First-principles data

Formula & Space group & Case & Method & Remark & Result \\
\hline
BiTeSe$_4$ & P2/m & two-dimensional (2D) nanosheet, layer count 1 & HSE06+D3(BJ) & doubtful: it includes the strain energy of another functional's geometry & E$_{form}$ 0.13 eV per atom \\
RaAg2SnS4 & I222 & - & SCAN & - & reciprocal of the direction-averaged inverse hole effective mass 0.508 m₀ \\
RhIrBaB$_2$ & I$\bar{4}$m2 & H$_{i}$ (q = 0), supercell size: 25 atoms & GGA-PBEsol & - & density of states within about 0.4 eV of the Fermi energy 0.288 states/eV per atom \\
MgKCl$_3$ & P4/mbm & - & HSE06 & - & theoretical width of the largest electronic gap close to E$_F$ 6.003 eV; theoretical HOMO-LUMO gap 6.003 eV \\
SnZrSe$_4$ & Pmn2$_1$ & two-dimensional (2D) nanosheet, layer count 1 & r2SCAN+D3(BJ) & doubtful & vacuum work function 6.15 eV \\
ordered Zr$_{0.5}$Ti$_{0.5}$Mn$_2$ & - & (10$\bar{1}$0) thin film, thickness ~12 Å, Fe replacing the outermost Mn atoms & GGA-PBEsol & doubtful & theoretical energy gap 0.00 eV \\
PdSiS$_2$Se & C2/m & Bi$_{Se}$, sublattice concentration 1/6 & vdW-DF-C09 & - & total magnetic moment per cell 0.990 Bohr magnetons; maximum local spin moment 0.169 Bohr magnetons \\
MgAgP & F-43m & (110) surface, 10.7 Å film & HSE12s & - & theoretical energy gap 0.69 eV \\